DFT results

EV93 run on MgTi2Ga2 (space group P4/mbm), (100) surface, 10.4 Å film finished: WF = 3.36 eV
vdW-DF2 run on monoclinic Al4Ni4CoTi (space group Cm), (010)-oriented surface, 6.1 Å thick finished: WF = 4.49 eV
DFT-LDA run on bcc V, (11-20)-oriented surface, 10.7 Å thick finished: WF = 5.17 eV; vs measured: V (Im-3m): work function = 4.44 eV (contact potential)
BEEF-vdW run on orthorhombic Zn6MnMg (space group Amm2), (010)-oriented surface, 4.1 Å thick finished: WF = 4.27 eV
GGA-PBEsol run on tetragonal Ga3VTi4 (space group I4/mcm), (101)-oriented surface, 11.0 Å thick finished: WF = 3.94 eV
HISS run on rhombohedral Cu4ZrMg3 (space group R-3m), (10-10)-oriented surface, 6.4 Å thick finished: WF = 3.55 eV
GGA-PBEsol run on tetragonal IrCr (space group P4/mmm), (101)-oriented surface, 6.4 Å thick (remark: doubtful) finished: WF = 5.19 eV
GGA-PBEsol run on trigonal Cr4Mo2V3 (space group P-3m1), (10-10)-oriented surface, 14.4 Å thick finished: WF = 4.07 eV
TM run on Nb2IrPd, (110) film, about 8 Å thick, with Ta for the outermost Nb finished: WF = 4.40 eV
r²SCAN run on hexagonal CoRu3 (space group P63/mmc), (10-10)-oriented surface, 13.7 Å thick (remark: doubtful) finished: WF = 4.83 eV
MS-PBEl run on orthorhombic NbZrSi (space group Pnma), (010)-oriented surface, 7.2 Å thick finished: WF = 3.36 eV
r²SCAN run on HfSc5N4, (100)-oriented film, thickness ≈ 13 Å, indices referred to the ordered cell finished: WF = 2.56 eV
r2SCAN+rVV10 run on tetragonal Pd7V (space group I4/mmm), (100)-oriented surface, 7.7 Å thick finished: WF = 4.96 eV
BEEF-vdW run on cubic InZnCaBa (space group F-43m), (110)-oriented surface, 11.1 Å thick finished: WF = 3.04 eV
DFT-LDA run on ZrTiSe2Te2 (space group P2/m), sheet, 2 layers finished: WF = 5.31 eV
GGA-PBEsol run on tetragonal Al8Si (space group I4/mmm), (101)-oriented surface, 3.6 Å thick finished: WF = 4.45 eV
r²SCAN run on mu-Ni7Ta6, (10-11)-oriented surface, 8.2 Å thick finished: WF = 4.33 eV
GAM run on Pt2Nb, (110)-oriented film, film thickness ~10 Å finished: WF = 4.69 eV
GGA-PBEsol run on rhombohedral RuLiO3 (space group R3c), (11-20)-oriented surface, 5.0 Å thick finished: WF = 5.43 eV
GGA-PBEsol run on IrSc2Mg, (110)-oriented film, thickness ≈ 9 Å, indices referred to the ordered cell finished: WF = 3.62 eV
DFT-LDA run on Mn2Ge, (10-10) film, about 14 Å thick finished: WF = 4.62 eV
GGA-PBEsol run on hexagonal HfBe2 (space group P6/mmm), (11-20)-oriented surface, 15.1 Å thick finished: WF = 4.27 eV
HSEsol run on ZrTiPd2 (space group P4/mmm), (110) surface, 8.7 Å film finished: WF = 3.90 eV
r2SCAN+rVV10 run on MnFeAs (space group P-62m), (10-10) surface, 5.4 Å film finished: WF = 4.41 eV